[transition-state theory on rev-vdW-DF2//r²SCAN+rVV10] bare Ru(0001) slab, tetrakis(tert-butoxo)hafnium adsorbed on a full inhibitor layer of bis(dimethylamino)dimethylsilane (bound by SiMe2(NMe2)2 → SiC6H17N2* + ½ H2; 1.9 per nm²), 1.57 nm² cell, gas at 10 Pa (remark: not checked against measurements; with estimated vibrations): log10 of the fractional coverage of physisorbed or chemisorbed intact molecules in equilibrium with the gas at 250 °C, not counting reactions = -10.6
[transition-state theory on optB88-vdW//r²SCAN+rVV10] methylated amorphous SiO2 (a model of SiOCH), with 2.8 Si-CH3 and 1.4 OH per nm², bis(ethylcyclopentadienyl)ruthenium adsorbed on a full inhibitor layer of bis(dimethylamino)dimethylsilane (bound by SiMe2(NMe2)2 + H* → SiC4H12N* + C2H7N; 0.7 per nm²), 1.45 nm² cell, gas at 10 Pa (remark: not checked against measurements; one patch of a glass that a learned potential made; the slab may have a lower form; with estimated vibrations): log10 of the fractional coverage of physisorbed or chemisorbed intact molecules in equilibrium with the gas at 250 °C, not counting reactions = -5.3